First-principles data

formula & space group & case & functional & remark & result \\
\hline
Hf4TiSe5Te5 & P3m1 & +1.5% uniaxial strain along [1-100], other dimensions held & r²SCAN+rVV10 & - & mean nearest-neighbour (NN) spacing 2.732 Å; minimum first-shell coordination distance d$_{min}$ of Se 2.570 Å; maximum first-shell bond length around selenium 2.698 Å \\
Pt$_{3}$ScGe & P4mm & - & PET-OMat-S (machine-learned potential) & - & formation energy -0.82 eV atom⁻¹ \\
WSBr$_{4}$ & P$\bar{1}$ & under 2 GPa pressure & DFT-LDA & - & computed VBM–CBM gap 1.09 eV \\
C$_{8}$H$_{8}$I$_{4}$ & P2$_{1}$/c & +2% strain applied along the [010] axis & r²SCAN+D3(BJ) & - & electron effective mass 1.81 mₑ \\
MnPtZn2 & I4/mmm & at 3 GPa & r²SCAN+rVV10 & - & density of states N(E) averaged over approximately E$_{F}$ ± 0.2 eV 0.268 states/eV per atom; mean magnitude of the group velocity on the Fermi surface 7.851 10⁵ m/s; spin polarization near the Fermi level -6.30 %; largest local spin magnetic moment μ$_{spin}$ 3.860 μB \\
Mg2GeSiO6 & Cc & - & MACE-MPA-0 (machine-learned potential) & - & lowest zone-centre optic mode frequency (negative when imaginary) 129.9 cm⁻¹ \\
Ni$_{2}$Ru$_{5}$Si$_{4}$ & P3m1 & at the lattice parameters of Ru$_{5}$Ni$_{2}$Ge$_{4}$ & PBEsol+DMFT & - & long-time d-shell moment in the paramagnet (maximum over sites) 0.531 μB; largest equal-time local magnetic moment of any d shell 1.663 μB; effective mass enhancement 1.417 \\
YGaSnSi & P4/mmm & - & r²SCAN & - & mean atomic volume 21.1 Å^3/atom \\
PbIn$_{4}$Ge$_{3}$Te$_{4}$ & Pm & - & optB88-vdW & doubtful: it includes the strain energy of another functional's geometry & formation energy -0.14 eV atom⁻¹ \\
Bi$_{2}$Ru & C2/m & - & r²SCAN & without LO-TO splitting & highest phonon wavenumber at q = 0 (without LO–TO splitting) 203 cm⁻¹ \\
Sn$_{3}$Hf$_{2}$Se$_{10}$ & C2/m & (001) in-plane biaxial strain of +1.5%, no out-of-plane cell relaxation & r²SCAN+D3(BJ) & - & strain energy 3.002 meV atom⁻¹; avg. in-plane stress (+ = tension) 1.258 GPa \\
PbGeBr4 & P2/m & - & optB88-vdW & doubtful: it includes the strain energy of another functional's geometry & formation energy -1.02 eV atom⁻¹ \\